Calculated properties

Ir(C<sub>2</sub>H<sub>4</sub>)<sub>2</sub>(2,4-pentanedionate) adsorbed on Ir(211) with a precoverage of 6.6 CH<sub>3</sub> per nm², 1.82 nm² cell, acac: acetylacetonate
functional: rev-vdW-DF2
longest Ir-C bond length in the adsorbate: 2.12 Å
d<sub>max</sub>(C-C) within the adsorbate: 1.50 Å
longest Ir-O bond length in the adsorbate: 2.05 Å
intra-adsorbate C–O bond length: 1.29 Å